Computed values

We ran mBEEF on ZrSn$_{2}$CuN [P4/mmm] (remark: doubtful) and found that its DOS within ~0.2 eV of E$_{F}$ is 0.433 states/eV per atom.
We ran HSE06 on WCo$_{2}$B$_{4}$ [Immm] and found that its min. optical phonon freq. at Γ (imag. as negative) is 147.7 cm-1.